Simulation summary

1. NiKAsO₄ (#148): r2SCAN+rVV10 V/N 14.4 Å³ per atom